Simulation summary

compound, space group, case, theory, remark, result
SnPbSi6, P-42m, -, LDA, -, atomic volume 23 Å³/atom
AgGaO2, P4/mmm, -, r²SCAN, doubtful, density of electronic states g(E) within roughly 0.2 eV on either side of the Fermi level 0.115 states/eV per atom
NiCuAl, F-43m, -, PET-OMat-S (machine-learned potential), -, atomic volume 14 Å³/atom
GaBN2, R3m, at 20 GPa, r²SCAN, -, cell length a 2.816 Å; unit cell dimension c 14.06 Å; mass per unit volume 5.597 g/cm³; average distance from each atom to its closest neighbor 1.619 Å; shortest B–neighbor distance in the first coordination shell 1.474 Å; maximum first-shell B–neighbour separation r_max 1.474 Å